First-principles data

* substitutionally Ce-doped MgZnO<sub>2</sub> (Pmc21, 6.25% of Zn sites, 1.3×10²¹ cm⁻³), ordered alloy, periodic array of neutral dopants, at the undoped r2SCAN lattice, no spin-orbit coupling: HSE06 on r2SCAN geometries (remark: not checked against measurements) carrier group velocity at the Fermi surface divided by that of the pristine host band, corrected for the array's zone folding 1, spectral weight of the unfolded band at the Fermi surface 93 %, Ce-derived fraction of the band at the Fermi level E<sub>F</sub> 3.4 %, projected weight of the undoped band on the atom to be replaced, at the Fermi surface 1.9 %
* bulk ZnTe (F-43m) in which P substitutes for 6.25% of the Te (N_P = 1.1×10²¹ cm⁻³), periodic array of neutral dopants, at the undoped r2SCAN+rVV10 lattice, no spin-orbit coupling: HSE06 on r2SCAN geometries (remark: not checked against measurements) carrier group velocity at the Fermi surface divided by that of the pristine host band, corrected for the array's zone folding 0.98, spectral weight of the unfolded band at the Fermi surface 95 %, P-derived fraction of the band at the Fermi level E<sub>F</sub> 5.9 %, projected weight of the undoped band on the atom to be replaced, at the Fermi surface 5.3 %
* ZnO (P63mc) with Bi on 1.39% of the Zn sites (5.9×10²⁰ cm⁻³), periodic array of neutral dopants, at the undoped r2SCAN lattice, no spin-orbit coupling: TASK on r2SCAN geometries (remark: not checked against measurements) carrier group velocity at the Fermi surface divided by that of the pristine host band, corrected for the array's zone folding 0.94, spectral weight of the unfolded band at the Fermi surface 91 %, Bi-derived fraction of the band at the Fermi level E<sub>F</sub> 1.9 %, projected weight of the undoped band on the atom to be replaced, at the Fermi surface 0.7 %
* F-43m InSb containing 4.5×10²⁰ cm⁻³ of Al_In defects (3.12% of In sites), periodic array of neutral dopants, at the undoped r2SCAN+rVV10 lattice, no spin-orbit coupling: LAK on r2SCAN geometries (remark: not checked against measurements) CB group velocity divided by that of the pristine host, corrected for supercell folding and taken at the level one electron per impurity atom would reach 0.99, unfolded CB spectral weight at E<sub>F</sub> assuming 1 e⁻ per dopant 99 %, fraction of conduction-band weight on aluminum at the level one electron per dopant would fill to 1.1 %, projected weight of the undoped conduction band on the atom to be replaced, at the level one electron per dopant would reach 1.6 %
* cubic ZnS (F-43m) with Ga on 6.25% of the Zn sites (1.6×10²¹ cm⁻³), periodic array of neutral dopants, at the undoped r2SCAN lattice, no spin-orbit coupling: LAK on r2SCAN geometries (remark: not checked against measurements) CB group velocity divided by that of the pristine host, corrected for supercell folding and taken at the level one electron per impurity atom would reach 0.94, unfolded CB spectral weight at E<sub>F</sub> assuming 1 e⁻ per dopant 78 %, fraction of conduction-band weight on gallium at the level one electron per dopant would fill to 2.4 %, projected weight of the undoped conduction band on the atom to be replaced, at the level one electron per dopant would reach 3.0 %
* hexagonal wurtzite CdS (P6₃mc) containing 2.8×10²⁰ Cl per cm³ on S sites, 1.39% of them, periodic array of neutral dopants, at the undoped r2SCAN+rVV10 lattice, no spin-orbit coupling: TASK on r2SCAN geometries (remark: not checked against measurements) carrier group velocity at the Fermi surface divided by that of the pristine host band, corrected for the array's zone folding 0.99, spectral weight of the unfolded band at the Fermi surface 98 %, Cl-derived fraction of the band at the Fermi level E<sub>F</sub> 0.6 %, projected weight of the undoped band on the atom to be replaced, at the Fermi surface 0.6 %
* Ta-doped ZnO (P63mc, 1.39% of Zn sites substituted, 5.9×10²⁰ cm⁻³), periodic array of neutral dopants, at the undoped r2SCAN lattice, site symmetry 3m, no spin-orbit coupling: r²SCAN (remark: not checked against measurements; another form is close in energy, and other methods may prefer it) carrier group velocity at the Fermi surface divided by that of the pristine host band, corrected for the array's zone folding 0.88, spectral weight of the unfolded band at the Fermi surface 73 %, Ta-derived fraction of the band at the Fermi level E<sub>F</sub> 0.9 %, projected weight of the undoped band on the atom to be replaced, at the Fermi surface 0.6 %
* heavily oxygen-doped 3C-SiC (F-43m, doping concentration 3.0×10²¹ cm⁻³, 6.25% Si-site substitution), periodic array of neutral dopants, at the undoped r2SCAN lattice, site symmetry mm2, no spin-orbit coupling: r²SCAN (remark: not checked against measurements) CB group velocity divided by that of the pristine host, corrected for supercell folding and taken at the level one electron per impurity atom would reach 0.86, unfolded CB spectral weight at E<sub>F</sub> assuming 1 e⁻ per dopant 68 %, fraction of conduction-band weight on oxygen at the level one electron per dopant would fill to 8.5 %, projected weight of the undoped conduction band on the atom to be replaced, at the level one electron per dopant would reach 4.7 %
* GaAs (F-43m) with Sb on 6.25% of the As sites (1.4×10²¹ cm⁻³), periodic array of neutral dopants, at the undoped r2SCAN lattice, no spin-orbit coupling: HSE06 on r2SCAN geometries (remark: not checked against measurements) CB group velocity divided by that of the pristine host, corrected for supercell folding and taken at the level one electron per impurity atom would reach 1.01, unfolded CB spectral weight at E<sub>F</sub> assuming 1 e⁻ per dopant 97 %, fraction of conduction-band weight on antimony at the level one electron per dopant would fill to 2.7 %, projected weight of the undoped conduction band on the atom to be replaced, at the level one electron per dopant would reach 2.4 %
* InGaZnO4 (R3m) with V on 11.1% of the In sites (1.4×10²¹ cm⁻³), crystal with Ga and Zn in separate layers, periodic array of neutral dopants, at the undoped r2SCAN lattice, site symmetry m, no spin-orbit coupling: TASK on r2SCAN geometries (remark: not checked against measurements; another form is close in energy, and other methods may prefer it; the relaxation didn't fully converge) CB group velocity divided by that of the pristine host, corrected for supercell folding and taken at the level one electron per impurity atom would reach 0.94, unfolded CB spectral weight at E<sub>F</sub> assuming 1 e⁻ per dopant 92 %, fraction of conduction-band weight on vanadium at the level one electron per dopant would fill to 4.1 %, projected weight of the undoped conduction band on the atom to be replaced, at the level one electron per dopant would reach 2.8 %
* GaAlAs2 (P-4m2) with Zn on 3.12% of the Ga sites (3.4×10²⁰ cm⁻³), ordered alloy, periodic array of neutral dopants, at the undoped r2SCAN lattice, no spin-orbit coupling: r²SCAN (remark: not checked against measurements) carrier group velocity at the Fermi surface divided by that of the pristine host band, corrected for the array's zone folding 0.97, spectral weight of the unfolded band at the Fermi surface 93 %, Zn-derived fraction of the band at the Fermi level E<sub>F</sub> 2.0 %, projected weight of the undoped band on the atom to be replaced, at the Fermi surface 0.4 %
* α-Ga<sub>2</sub>O<sub>3</sub> (R-3c) with 1.56 % of the Ga atoms substituted by Hf, i.e. 6.5×10²⁰ Hf per cm³, periodic array of neutral dopants, at the undoped r2SCAN lattice, no spin-orbit coupling: LAK on r2SCAN geometries (remark: not checked against measurements) carrier group velocity at the Fermi surface divided by that of the pristine host band, corrected for the array's zone folding 0.99, spectral weight of the unfolded band at the Fermi surface 99 %, Hf-derived fraction of the band at the Fermi level E<sub>F</sub> 0.3 %, projected weight of the undoped band on the atom to be replaced, at the Fermi surface 0.9 %
* SiGe (F-43m) with S on 1.56% of the Ge sites (3.7×10²⁰ cm⁻³), ordered alloy, periodic array of neutral dopants, at the undoped r2SCAN lattice, site symmetry -43m, no spin-orbit coupling: HSE06 on r2SCAN geometries (remark: not checked against measurements; another form is close in energy, and other methods may prefer it; its carriers are neither clearly free nor bound) CB group velocity divided by that of the pristine host, corrected for supercell folding and taken at the level one electron per impurity atom would reach 0.95, unfolded CB spectral weight at E<sub>F</sub> assuming 1 e⁻ per dopant 75 %, fraction of conduction-band weight on sulfur at the level one electron per dopant would fill to 2.5 %, projected weight of the undoped conduction band on the atom to be replaced, at the level one electron per dopant would reach 0.8 %
* bulk InP (F-43m) in which As substitutes for 6.25% of the P (N_As = 1.2×10²¹ cm⁻³), periodic array of neutral dopants, at the undoped r2SCAN+rVV10 lattice, no spin-orbit coupling: HSE06 on r2SCAN geometries (remark: not checked against measurements) CB group velocity divided by that of the pristine host, corrected for supercell folding and taken at the level one electron per impurity atom would reach 1.01, unfolded CB spectral weight at E<sub>F</sub> assuming 1 e⁻ per dopant 100 %, fraction of conduction-band weight on arsenic at the level one electron per dopant would fill to 2.3 %, projected weight of the undoped conduction band on the atom to be replaced, at the level one electron per dopant would reach 2.7 %
* bulk Si (Fd-3m) containing O_Si defects at a site fraction of 0.781% (3.9×10²⁰ cm⁻³), periodic array of neutral dopants, at the undoped r2SCAN lattice, site symmetry mm2, no spin-orbit coupling: TASK on r2SCAN geometries (remark: not checked against measurements) CB group velocity divided by that of the pristine host, corrected for supercell folding and taken at the level one electron per impurity atom would reach 0.98, unfolded CB spectral weight at E<sub>F</sub> assuming 1 e⁻ per dopant 92 %, fraction of conduction-band weight on oxygen at the level one electron per dopant would fill to 0.5 %, projected weight of the undoped conduction band on the atom to be replaced, at the level one electron per dopant would reach 0.8 %
* F-43m AlP containing 3.8×10²⁰ cm⁻³ of Ge_Al defects (1.56% of Al sites), periodic array of neutral dopants, at the undoped r2SCAN lattice, no spin-orbit coupling: TASK on r2SCAN geometries (remark: not checked against measurements; dopant states pin the Fermi level, so the carrier count is an estimate) band velocity relative to the undoped band's (corrected for the array's band folding, conduction band, at the level that 0.5 electrons per dopant would reach) 0.95, spectral weight kept by the unfolded band (conduction band, at the level that 0.5 electrons per dopant would reach) 82 %, share of the band on Ge (conduction band, at the level that 0.5 electrons per dopant would reach) 10 %, share of the band on the replaced atom before doping (conduction band, at the level that 0.5 electrons per dopant would reach) 0.7 %
* bulk BAs (F-43m) in which S substitutes for 6.25% of the As (N_S = 2.3×10²¹ cm⁻³), periodic array of neutral dopants, at the undoped r2SCAN lattice, no spin-orbit coupling: LAK on r2SCAN geometries (remark: not checked against measurements) carrier group velocity at the Fermi surface divided by that of the pristine host band, corrected for the array's zone folding 0.96, spectral weight of the unfolded band at the Fermi surface 90 %, S-derived fraction of the band at the Fermi level E<sub>F</sub> 9.4 %, projected weight of the undoped band on the atom to be replaced, at the Fermi surface 3.5 %
* V-doped 2H-WS<sub>2</sub> (P63/mmc) with 3.12% of W sites substituted (5.7×10²⁰ cm⁻³), bulk layered crystal, periodic array of neutral dopants, at the undoped r2SCAN+rVV10 lattice, no spin-orbit coupling: HSE06 on r2SCAN+rVV10 geometries (remark: not checked against measurements) carrier group velocity at the Fermi surface divided by that of the pristine host band, corrected for the array's zone folding 1.01, spectral weight of the unfolded band at the Fermi surface 82 %, V-derived fraction of the band at the Fermi level E<sub>F</sub> 11 %, projected weight of the undoped band on the atom to be replaced, at the Fermi surface 2.1 %
* F-43m InSb containing 9.0×10²⁰ cm⁻³ of Zn_In defects (6.25% of In sites), periodic array of neutral dopants, at the undoped r2SCAN+rVV10 lattice, no spin-orbit coupling: r²SCAN (remark: not checked against measurements) carrier group velocity at the Fermi surface divided by that of the pristine host band, corrected for the array's zone folding 0.99, spectral weight of the unfolded band at the Fermi surface 97 %, Zn-derived fraction of the band at the Fermi level E<sub>F</sub> 2.0 %, projected weight of the undoped band on the atom to be replaced, at the Fermi surface 1.4 %
* Si3Ge (P-4m2) with Zn on 6.25% of the Ge sites (7.5×10²⁰ cm⁻³), ordered alloy, periodic array of neutral dopants, at the undoped r2SCAN lattice, no spin-orbit coupling: TASK on r2SCAN geometries (remark: not checked against measurements; the band is ill-defined at some k-points) carrier group velocity at the Fermi surface divided by that of the pristine host band, corrected for the array's zone folding 0.93, spectral weight of the unfolded band at the Fermi surface 71 %, Zn-derived fraction of the band at the Fermi level E<sub>F</sub> 9.6 %, projected weight of the undoped band on the atom to be replaced, at the Fermi surface 2.2 %
* anatase TiO<sub>2</sub>:Si (I41/amd) with Si_Ti on 6.25% of Ti sites, 1.8×10²¹ cm⁻³, periodic array of neutral dopants, at the undoped r2SCAN lattice, no spin-orbit coupling: TASK on r2SCAN geometries (remark: not checked against measurements) CB group velocity divided by that of the pristine host, corrected for supercell folding and taken at the level one electron per impurity atom would reach 0.96, unfolded CB spectral weight at E<sub>F</sub> assuming 1 e⁻ per dopant 90 %, fraction of conduction-band weight on silicon at the level one electron per dopant would fill to 0.0 %, projected weight of the undoped conduction band on the atom to be replaced, at the level one electron per dopant would reach 6.0 %
* InAlP<sub>2</sub> (space group P-4m2) in which Be replaces 3.12% of the In atoms (3.4×10²⁰ cm⁻³), ordered alloy, periodic array of neutral dopants, at the undoped r2SCAN lattice, no spin-orbit coupling: r²SCAN (remark: not checked against measurements) carrier group velocity at the Fermi surface divided by that of the pristine host band, corrected for the array's zone folding 0.99, spectral weight of the unfolded band at the Fermi surface 98 %, Be-derived fraction of the band at the Fermi level E<sub>F</sub> 0.4 %, projected weight of the undoped band on the atom to be replaced, at the Fermi surface 0.5 %
* hexagonal wurtzite CdS (P6₃mc) containing 2.8×10²⁰ Ga per cm³ on Cd sites, 1.39% of them, periodic array of neutral dopants, at the undoped r2SCAN+rVV10 lattice, no spin-orbit coupling: LAK on r2SCAN geometries (remark: not checked against measurements) carrier group velocity at the Fermi surface divided by that of the pristine host band, corrected for the array's zone folding 0.99, spectral weight of the unfolded band at the Fermi surface 95 %, Ga-derived fraction of the band at the Fermi level E<sub>F</sub> 2.9 %, projected weight of the undoped band on the atom to be replaced, at the Fermi surface 0.7 %
* bulk BAs (F-43m) in which Be substitutes for 6.25% of the B (N_Be = 2.3×10²¹ cm⁻³), periodic array of neutral dopants, at the undoped r2SCAN lattice, no spin-orbit coupling: r²SCAN (remark: not checked against measurements) carrier group velocity at the Fermi surface divided by that of the pristine host band, corrected for the array's zone folding 0.98, spectral weight of the unfolded band at the Fermi surface 85 %, Be-derived fraction of the band at the Fermi level E<sub>F</sub> 5.2 %, projected weight of the undoped band on the atom to be replaced, at the Fermi surface 2.8 %